| compound | case | method | remark | absolute height of the 1st of 3 peaks in the oxygen K-edge absorption spectrum [Mb] | maximum cross-section σ$_{max}$ of O K-edge absorption peak 2 of 3 [Mb] | oxygen K-edge X-ray absorption cross section at peak 3 of 3 [Mb] |
|---|---|---|---|---|---|---|
| low-density a-InGaZnO$_{4}$ (ρ = 5.24 g/cm³) | O atom (neighbours Ga at 1.87 Å (which has 4 O), Zn at 1.96 Å (4 O), In at 2.04 Å (5 O)), non-defective cell, melt-quench realization 3, spectrum broadened by 1 eV, photon energies calibrated using the experimental ZnO peak | r²SCAN with a full core hole | not checked against measurements; a learned potential made the glass | 1.04 | 1.08 | 0.36 |